r²SCAN+rVV10 run on RbCeSeS in R3m finished: atomic volume = 31 Å³/atom
r²SCAN+U+rVV10 shifted to the HSE06 gap run on rhombohedral Rb₂TlVI₆ in R3̄, rhombohedral finished: computed absorption edge offset above Eg = 0.16 eV, lowest photon energy with direct absorption coefficient α_dir ≥ 10 μm⁻¹ = 2.85 eV, direct contribution to the absorption coefficient at 589 nm = 2.7 per μm, theoretical maximum power conversion efficiency of a 0.5 μm thick solar cell from direct absorption = 20.7 %
HSE run on tetragonal Ba₂Pt₄Sb₃As in P4̄m2, tetragonal finished: computed band-gap energy = 0.0 eV
r²SCAN+rVV10 run on triclinic C₂₄H₃₄N₄O₆ in P1̄, triclinic finished: splitting of the top two valence bands = 0.02 eV
r²SCAN run on tetragonal Ti₄MnCo₅ in P4/mmm, tetragonal finished: mean Bader charge on titanium atoms = 1.33 e, mean Bader charge on manganese atoms = 0.42 e, mean Bader charge on cobalt atoms = -1.15 e
r²SCAN run on Sc3Ir3Ge2Si in P-62m finished: K0 = 180 GPa
HSE run on Tl3Sr2PaSe6 in C2/m finished: computed band-gap energy = 2.2 eV
r²SCAN+rVV10 shifted to the HSE06 gap run on monoclinic ScPaTe₄ in P2/m, monoclinic finished: n(0) = 3.09, ε∞ = 9.56, RI at 589 nm = 4.09, long-wavelength Δn = 0.427, Δn at 589 nm = 0.894, lowest photon energy with direct absorption coefficient α_dir ≥ 1 μm⁻¹ = 1.79 eV